{"compound": "ordered Sn0.5Ge0.5O", "system": "free-standing 2D crystal", "method": "DFT (LDA)", "electron affinity [eV]": 4.16}
{"compound": "molybdenum(IV) selenide (MoSe2)", "system": "free-standing 2D crystal", "method": "DFT (PBE)", "electron affinity [eV]": 3.89}
{"compound": "GeBiSbS4", "system": "free-standing 2D crystal, +0.5% in-plane biaxial strain", "method": "DFT (PBE)", "remark": "doubtful", "electron affinity [eV]": 5.04}
{"compound": "InSe", "system": "sheet, -0.5% biaxial strain in its plane", "method": "DFT (PBE)", "electron affinity [eV]": 4.44}